DFT results

reaction Ru(C2H5)Cp(CO)2* → Ru(CH3CH)Cp(CO)2* + H* on Ru(10-11) by harmonic transition-state theory on optB88-vdW//rev-vdW-DF2 (remark: the same calculation in rev-vdW-DF2 missed its lab check on barriers; an adsorbate's ring lies on the surface, and has nearly left its metal; the barrier may be far too high, as the path may not begin at the reactant's lowest pose) → log₁₀(k_−1/s⁻¹), reverse step, per site with θ = 1 for each reacting adsorbate, T = 300 °C -3.6
HCOOH* → COOH* + H* on Mo(321) already carrying 10.8 × 10¹⁴ F adatoms/cm², A = 1.11 nm² by harmonic transition-state theory on optB88-vdW//rev-vdW-DF2 (remark: the same calculation in rev-vdW-DF2 missed its lab check on clean surfaces' barriers; the layer rearranges into a higher form than its reference, and a lower one may exist) → log₁₀(k_−1/s⁻¹), reverse step, per site with θ = 1 for each reacting adsorbate, T = 300 °C 6.9
the reaction SiF3N(CH3)2* → N(CH3)2* + SiF3* on Mo/Si-terminated tetragonal MoSi2(110) by harmonic transition-state theory on RPBE//rev-vdW-DF2 (remark: DFT didn't follow the whole path) → log₁₀(k_−1/s⁻¹), reverse step, per site with θ = 1 for each reacting adsorbate, T = 300 °C -0.9, log10 of the reaction probability per incident gas molecule at 300 °C -15.2
elementary step SiH3Cl(ads) → SiH3(ads) + Cl(ads) on CO-precovered (5.7 nm⁻²) δ-Ni2Si(100) with Ni termination, indexed in the b < a < c setting, A = 1.05 nm² by harmonic transition-state theory on rev-vdW-DF2 (remark: this method missed its lab check on clean surfaces' barriers; the layer rearranges into a higher form than its reference, and a lower one may exist; the barrier may be too high, as the path starts above the reactants' lowest state; no saddle was found on the path) → log₁₀(k_−1/s⁻¹), reverse step, per site with θ = 1 for each reacting adsorbate, T = 300 °C 5.9
N2H4* decomposition to 2 NH2* on the acetylacetonate-covered Ir(211) surface (1.6 ligands/nm²), 1.82 nm² cell, acac: acetylacetonate by harmonic transition-state theory on r2SCAN+rVV10//rev-vdW-DF2 (remark: the same calculation in rev-vdW-DF2 missed its lab check on clean surfaces' barriers; the layer has a lower arrangement that the search missed; the layer rearranges into a higher form than its reference, and a lower one may exist; the search may have missed a lower arrangement of the layer) → log₁₀(k_−1/s⁻¹), reverse step, per site with θ = 1 for each reacting adsorbate, T = 300 °C -10.9
the reaction Si3H8* → SiH3SiH2SiH2* + H* on Co/Si-terminated CoSi(100) precovered with 1.9 (EtCp) per nm², 1.56 nm² cell by harmonic transition-state theory on r2SCAN+rVV10//rev-vdW-DF2 (remark: the same calculation in rev-vdW-DF2 missed its lab check on clean surfaces' barriers; the barrier may be too low, as DFT didn't follow the whole path; the slab's lower magnetic state isn't used) → log₁₀(k_−1/s⁻¹), reverse step, per site with θ = 1 for each reacting adsorbate, T = 300 °C 2.8, log10 γ (reaction probability per gas-phase collision with the surface, no blocking by the layer, 300 °C) 0.0